Task: estimate the LAK result for V<sub>N</sub><sup>×</sup> in CdHgC<sub>4</sub>N<sub>4</sub>S<sub>4</sub> (space group P1) (28-atom cell, chemical potentials of the pure elements) (remark: doubtful: it includes the strain energy of another functional's geometry).
Answer: energy of formation 2.64 eV

Task: estimate the BEEF-vdW result for Li<sub>i</sub><sup>×</sup> in trivanadium heptaoxide (V<sub>3</sub>O<sub>7</sub>) (space group Pmmn) (supercell size: 40 atoms, chemical potential limit: V-rich) (remark: doubtful: it includes the strain energy of another functional's geometry).
Answer: energy of formation -2.72 eV

Q: What does GGA-PBEsol give for V<sub>Ti</sub><sup>×</sup> in Ti<sub>2</sub>PdN (space group P6<sub>3</sub>/mmc) (32-atom cell, chemical potentials of the pure elements)?
A: The energy of formation is 3.26 eV.

Task: estimate the r²SCAN result for V<sub>P</sub><sup>×</sup> (site 1 of 3) in InAl<sub>5</sub>P<sub>3</sub>Sb<sub>3</sub> (space group P3m1) (48-atom cell, chemical potentials of the pure elements) (remark: doubtful).
Answer: energy of formation 3.49 eV

Q: What does HSE give for V<sub>Zr</sub><sup>×</sup> in ZrIrPt<sub>2</sub> (space group P4/mmm) (32-atom cell, chemical potentials of the pure elements) (remark: doubtful: it includes the strain energy of another functional's geometry)?
A: The energy of formation is 6.04 eV.

Q: What does HSE give for Ge<sub>i</sub><sup>×</sup> in SrAg<sub>2</sub>GaGe (space group I4mm) (25-atom cell, chemical potentials of the pure elements) (remark: doubtful: it includes the strain energy of another functional's geometry)?
A: The energy of formation is 1.71 eV.

Q: What does r²SCAN give for V<sub>Ta</sub><sup>×</sup> in K<sub>3</sub>ScTa<sub>2</sub>O<sub>9</sub> (space group P-3m1) (30-atom cell, chemical potentials of the pure elements)?
A: The energy of formation is 18.85 eV.

Task: estimate the GGA-PBEsol result for V<sub>Cd</sub><sup>×</sup> in Cs<sub>2</sub>Cd<sub>2</sub>SPo<sub>2</sub> (space group C2/m) (28-atom cell, chemical potentials of the pure elements).
Answer: energy of formation 2.41 eV

Q: What does r2SCAN+rVV10 give for F<sub>i</sub><sup>×</sup> in ScIn<sub>2</sub>Ga<sub>2</sub>N<sub>5</sub> (space group R3m) (30-atom cell, chemical potentials of the pure elements)?
A: The energy of formation is -0.57 eV.

Q: What does r2SCAN+SOC give for a neutral Pd vacancy in Nb3Pd (space group Pm-3n) (32-atom cell, Nb-rich) (remark: doubtful: it includes the strain energy of another functional's geometry)?
A: The energy of formation is 3.10 eV.

Q: What does LDA give for Pt<sub>In</sub><sup>×</sup> (3-fold site) in BaPtIn<sub>5</sub> (space group P4/mmm) (28-atom cell, chemical potentials of the pure elements) (remark: doubtful: it includes the strain energy of another functional's geometry)?
A: The energy of formation is 0.83 eV.

Task: estimate the GGA-PBEsol result for Vac<sub>V</sub><sup>×</sup> in V<sub>2</sub>Rh<sub>9</sub>Al (space group P4/mmm) (48-atom cell, chemical potentials of the pure elements) (remark: doubtful).
Answer: energy of formation 3.94 eV

Q: What does HSE give for V<sub>Ag</sub><sup>×</sup> (site 1 of 3) in Ag<sub>5</sub>Al (space group Pmmn) (supercell size: 24 atoms, chemical potential limit: Al-rich) (remark: doubtful: it includes the strain energy of another functional's geometry)?
A: The energy of formation is 0.75 eV.

Q: What does r2SCAN+SOC give for a neutral Cd vacancy (site 2 of 3) in Cd6S5Se (space group C2) (36-atom cell, from the pure elements) (remark: doubtful: it includes the strain energy of another functional's geometry)?
A: The energy of formation is 4.53 eV.

Task: estimate the HSE result for V<sub>Te</sub><sup>×</sup> (site 1 of 4) in Pb<sub>7</sub>Se<sub>3</sub>Te<sub>4</sub> (space group P1) (42-atom cell, chemical potentials of the pure elements).
Answer: energy of formation 2.26 eV

Q: What does r2SCAN+rVV10 give for V<sub>Se</sub><sup>×</sup> (site 3 of 3) in W<sub>2</sub>Mo<sub>2</sub>Se<sub>3</sub>Te<sub>5</sub> (space group P3m1) (36-atom cell, chemical potentials of the pure elements)?
A: The energy of formation is 3.70 eV.

Task: estimate the MACE-MPA-0 (machine-learned potential) result for V<sub>B</sub><sup>×</sup> (site 2 of 2) in huntite-type ErAl<sub>3</sub>B<sub>4</sub>O<sub>12</sub> (40-atom cell, chemical potentials of the pure elements).
Answer: energy of formation 10.40 eV

Task: estimate the GGA-PBEsol result for a neutral C vacancy (site 1 of 2) in MoCrC2 (space group P-3m1) (32-atom cell, from the pure elements).
Answer: energy of formation 0.89 eV

Task: estimate the r²SCAN result for Sb<sub>Sc</sub><sup>×</sup> (site 2 of 2) in Sc<sub>4</sub>C<sub>2</sub>SbTe (space group P-6m2) (32-atom cell, chemical potentials of the pure elements).
Answer: energy of formation 3.70 eV

Task: estimate the r²SCAN result for a neutral Ge-on-Si antisite (site 3 of 5) in Sn3Ge4Si5 (space group Pm) (24-atom cell, from the pure elements).
Answer: energy of formation -0.08 eV

Q: What does PET-OMAD-S (machine-learned potential) give for Ti<sub>Al</sub><sup>×</sup> in TiCu<sub>2</sub>Al (space group P6<sub>3</sub>/mmc) (32-atom cell, chemical potentials of the pure elements)?
A: The energy of formation is 1.61 eV.

Task: estimate the MACE-MPA-0 (machine-learned potential) result for a neutral Ga vacancy (site 1 of 2) in Ga2AlB2As5 (space group R3m) (30-atom cell, from the pure elements).
Answer: energy of formation 1.45 eV

Q: What does LDA give for a neutral H interstitial in MgZnO2 (space group Pmc21) (32-atom cell, from the pure elements) (remark: doubtful: it includes the strain energy of another functional's geometry)?
A: The energy of formation is 1.28 eV.

Task: estimate the PET-MAD-S 1.6 (machine-learned potential) result for a neutral Mo-on-Al antisite (next to 10 Mo and 2 Nb) in Nb3Mo9Al4 (space group P-4m2) (32-atom cell, from the pure elements).
Answer: energy of formation 1.45 eV